Computed values

* splitting of Ti(CH₃)Cl* into TiCl* + CH₃* on the mixed silicon/titanium-terminated Ti₅Si₃(0001) surface: RPBE//rev-vdW-DF2 (remark: the program warned about an electronic state) ETS − EIS, with the adsorbed reactant as initial state 0.64 eV
* orthorhombic (Pca2_1) Hf₀.₅Zr₀.₅O₂(001) ferroelectric capacitor with N-terminated TiN(111) electrodes at zero bias, 8 cation planes thick, ordered alloy, rock-salt TiN strained to fit the film, abrupt single-domain model, polarization counted from cubic fluorite, with 1/2 O added for each outermost cation at its top interface, polarized away from the top interface, at the interface that the polarization points away from: r²SCAN+rVV10 (remark: not checked against measurements; an electrode reconstructed) height of the first electrode layer above the film's outermost cations 3.86 Å, corrugation of the electrode plane nearest the film 1.06 Å, Bader charge summed over the near half of the electrode, per interface area 5.69 e/nm², mean QTAIM charge of the outermost O atoms in the film -1.24 e, z(outermost O) − z(outermost cations) in the film (z pointing outward) 1.77 Å
* rhombohedral barium titanium oxide, platinum substituting for barium: r²SCAN with HSE06 band edges (remark: spin-orbit coupling matters here, and is left out; less sure for a partly filled d or f shell; a charge may not be stable; the host's gap is unsure) double donor level (+1/+2) above Ev 1.57 eV, double donor level (+1/+2) below Ec 2.39 eV, donor level (0/+1) above Ev 1.74 eV, donor level (0/+1) below Ec 2.21 eV
* dimer-reconstructed Si₀.₅Ge₀.₅(100) bearing OH on Si and H on Ge in all dimers, in an alternating left-right pattern along the row, B atom (bonded to 3 Cl, and to O of the surface) of intact adsorbed BCl3, coverage 0.82 per nm²: PBEsol ΔSCF on r²SCAN+rVV10 geometries (remark: not checked against measurements; one random arrangement of the alloy) ΔBE(B 1s) vs. gas-phase BCl₃ (reference B bonded to 3 Cl) -2.15 eV